| Crystal | Space group | System | Theory | Conduction band minimum below the vacuum level [eV] |
|---|---|---|---|---|
| karrooite (MgTi2O5) | Cmcm | (001) surface, 15.2 Å film | LDA | 4.4 |